Compound  Theory  Energy relative to the initial configuration [eV]
Si: silicon with 1 As and 1 B added, and 3 Si removed, structure fcd8ff  Ours   (PBEsol)  0.73
HfO2: polar orthorhombic HfO2 with 1 N and 3 H added, and 1 O removed, in charge state −1, structure ccfd73  r2SCAN  -1.30
SiC: 4H-SiC with 2 Al, 1 C and 1 N added, and 2 Si removed, in charge state −2, structure 7b8a3b  Ours   (PBEsol)  -2.12